Computed values

A (110)-oriented surface of NiSc₂Mg (P4/mmm) (4.5-Å-thick slab) was studied in r2SCAN meta-GGA, where its mean nearest-neighbour (NN) spacing equals 2.601 angstrom, its film thickness (nucleus to nucleus) equals 2.297 angstrom and its shortest interatomic contact equals 2.455 angstrom.
Within DFT (PBEsol), a (110) slab of InPd₂Zr (roughly 9 Å in thickness, outermost In sites occupied by Cd) is found to have a mean nearest-neighbour (NN) spacing of 2.725 angstrom, a thickness t measured between outermost atomic centres of 7.010 angstrom and a nearest-neighbor distance between a substituted site and the rest of the film of 2.865 angstrom.
Within r2SCAN meta-GGA, the (100) surface of Zr8Cu (I4/mmm) (4.7 Å film) is found to have a mean nearest-neighbour (NN) spacing of 2.905 angstrom, a film thickness (nucleus to nucleus) of 3.060 angstrom and a shortest interatomic contact of 2.730 angstrom.
Within HSE06 hybrid DFT, a (100)-oriented surface of MgBa₂P₂ (Cmc2₁) (6.6-Å-thick slab) is found to have a mean nearest-neighbour (NN) spacing of 2.760 angstrom, a film thickness (nucleus to nucleus) of 4.589 angstrom and a shortest interatomic contact of 2.454 angstrom.